Si dangling bond (backed by two Si and one O) with added H near the interface of Al-doped HfO2/SiO2 on Si(001), at a depth of 0.5 Å in Si, measured from interface 4 between its lower (001) face and SiO2; r²SCAN (remark: one site in one model; a lower structure may be missing; the same calculation in HSE06 missed its lab check); binding energy (positive if bound) relative to interstitial H 6.5 Å into the Si (Fermi level at the VBM of Si) 2.36 eV; binding energy (positive if bound) relative to interstitial H 6.5 Å into the Si (Fermi level at mid-gap of Si) 2.74 eV; binding energy (positive if bound) relative to interstitial H 6.5 Å into the Si (Fermi level at the CBM of Si) 2.71 eV
polar orthorhombic (Pca21) HfO2 with Y on 6.25% of the cation sites, Gd on 6.25% of the cation sites and compensating vacancies on 3.12% of the O sites, stress-free, one quasi-random Hf28Y2Gd2O62 cell, uniform polarization reversal with the polar and spacer layers swapping roles; r²SCAN+rVV10 (remark: 4f levels left out); volume per cation site (at the transition state) 33.91 Å³; computed band gap (at the transition state) 4.4 eV
gas-phase reaction MoO(CH3O)3Cl + CH3OH → MoO(CH3O)4 + HCl; ωB97M-V//ωB97X-D3(BJ) (remark: this method missed its lab check on activation energies; the saddle lies below the separated products); activation enthalpy at 298 K (from separated reactants, singlet path) 0.3 kJ/mol
amorphous In-Ga-Zn-O (In:Ga:Zn = 4:1:1), O atom (bonded to 3 In; 3.03 Å from the defect) at an O vacancy (charge 0; the missing O was bonded to 4 In; nearest metals In at 1.9 Å, In at 2.2 Å, In at 2.3 Å, In at 2.7 Å and In at 3.9 Å); LAK on r²SCAN geometries (remark: such values missed their lab check; a learned potential made the glass); quadrupole coupling C_Q of ¹⁷O 4.86 MHz
C monomer on Rh(110); GGA-PBEsol; distance to the nearest Rh atom (at the easiest hop's saddle) 1.92 Å; height above the clean surface's outermost atom (at the easiest hop's saddle) 0.57 Å; Bader charge (at the easiest hop's saddle) -0.49 e; magnitude of its Hirshfeld spin moment (at the easiest hop's saddle) 0.00 μB
amorphous In-Zn-O with In:Zn = 1:5, O atom (bonded to 2 In and 2 Zn; 3.07 Å from the defect) at an O vacancy holding one H (charge -1; as H on metal; the missing O was bonded to 1 In and 3 Zn; nearest metals Zn at 1.8 Å, Zn at 2.0 Å, Zn at 2.2 Å, In at 2.7 Å and Zn at 3.0 Å); r²SCAN (remark: such values missed their lab check; a learned potential made the glass; it may ionize in a larger cell; metals trap two of the electrons, and in HSE06 such forms are almost never as stable as charge +1; includes a lasting rearrangement of the glass); quadrupole coupling C_Q of ¹⁷O 2.12 MHz; field-gradient asymmetry η 0.32
a 6-atom Zn cluster on TiN(111), with a full layer of F in the places of the next N, unreacted with the surface; GGA-PBEsol (remark: the same calculation in r2SCAN+rVV10 missed its lab check; a larger cell may hold a lower, longer shape; an idealized termination); energy of the heaped or upright form less the flat-lying form -0.36 eV
initially bare Mo(211), after adsorbing 2.1 Br per nm², 0.97 nm² cell; rev-vdW-DF2//r²SCAN+rVV10 (remark: its electronic state is in doubt; r2SCAN+rVV10 missed its lab check on level shifts; r2SCAN+rVV10's magnetism here may be an artefact); work function 4.59 eV; change in work function from the unmodified surface 0.24 eV
fluorinated monoclinic HfO2(-111) surface (18.3 F/nm²), surface Hf atom (bonded to 4 F and 4 O; 2.2 Å below the adsorbate-free surface's top heavy atom; one of 2 alike) beside intact adsorbed CoCp(CO)2, θ = 0.76 nm⁻²; HSE06 ΔSCF on r²SCAN+rVV10 geometries (remark: its lab check passed, but had no case like this; the surface is metastable, as it has a lower form; its calibration, in a metal, may not carry over; a bond of the surface opens; less sure, as electrons probably drifted into a level that the hole pulls down; less sure for a transition metal in a compound); core-level Hf 4f7/2 binding energy (from the vacuum level of the adsorbate-free surface, calibrated to one measured line) 24.80 eV
gas-phase reaction Mo(CH3O)2F4 + CH3OH → Mo(CH3O)3F3 + HF; ωB97X-D3(BJ) (ωB97X-V for some structures); reaction entropy at 298 K and 1 bar -19.9 J/(mol K); zero-point contribution to the reaction enthalpy -8.1 kJ/mol
tetragonal Al3Ru2 in I4/mmm, free-standing 0.36 nm thick (101) film, 6 atomic planes thick, aluminum outermost on each side, initially 0.58 Å from the aluminum plane beneath, conduction along [010] at 300 K; r²SCAN (remark: not checked against measurements; partly reconstructed from the ideal cut); ballistic conductance per width (Fermi level shifted by -0.2 eV) 3.50 G₀/nm; ballistic conductance per width (Fermi level shifted by -0.1 eV) 3.29 G₀/nm; ballistic conductance per width (Fermi level shifted by +0.1 eV) 2.74 G₀/nm; ballistic conductance per width (Fermi level shifted by +0.2 eV) 2.69 G₀/nm
hydroxylated anatase TiO2(001), with 4.7 terminal OH per nm², surface Ti atom (bonded to 5 O, and to O of the adsorbate; 1.6 Å below the adsorbate-free surface's top heavy atom) beside the adsorbed product of the step O-Ti(C5Me5)(OMe)2* + H2O → O-Ti(C5Me5)(OH)(OMe)* + MeOH (earlier: Ti(C5Me5)(OMe)3 binds at O-H and loses OMe as MeOH), coverage 0.78 per nm²; r²SCAN ΔSCF on r²SCAN+rVV10 geometries (remark: its lab check passed, but had no case like this; the real surface's full reconstruction is left out; its calibration, in a metal, may not carry over; the product may have lower forms; less sure, as electrons probably drifted into a level that the hole pulls down; less sure for a transition metal in a compound); core-level Ti 2p3/2 binding energy (from the vacuum level of the adsorbate-free surface, calibrated to one measured line) 463.50 eV
C_O with added H near the a-HfO2/a-InGa3Zn2O8 interface, 6.8 Å into the a-InGa3Zn2O8 from interface 2; HISS (remark: one site in one model; includes a wider rearrangement of the stack; an unsure charge correction; not checked against measurements); binding energy (positive if bound) relative to a free H atom (charge +3 before and after) 3.94 eV
wurtzite AlN, Hf_Al–Si_Al complex, charge 0, atom: Si with 4 N at 1.82 to 2.10 Å, part of the defect; PBEsol ΔSCF on r²SCAN geometries (remark: such values missed their lab check; the frozen core may make Si's shifts 10 to 20% too large); core-level Si 2p binding-energy shift (relative to Si on Al's site at charge +1) -1.70 eV
Al(111) (clean), band of the symmetric Al-O stretch of O bonded to three Al (mixed with the motion of the slab's own bonds; one mode per cell) at the reacting site after the step MoO2Cl2 → MoOCl2* + O*, 1.1 nm² supercell; rev-vdW-DF2 (remark: not checked against measurements; the product may have lower forms); infrared intensity (per cell, field normal to the surface) 1.8 km/mol
gas-phase abstraction channel Ni(tmeda)Cl2 + F → Ni(CH3N(CH3)CH2CHN(CH3)CH3)Cl2 + HF, tmeda: tetramethylethylenediamine; ωB97M-V//ωB97X-D3(BJ) (remark: this method missed its lab check on transition metals' reaction enthalpies; spin-contaminated); reaction enthalpy at 298 K -185.4 kJ/mol; Gibbs energy of reaction at 100 °C and 1 bar -197.6 kJ/mol; Gibbs energy of reaction at 200 °C and 1 bar -200.5 kJ/mol; Gibbs energy of reaction at 300 °C and 1 bar -203.4 kJ/mol; Gibbs energy of reaction at 400 °C and 1 bar -206.3 kJ/mol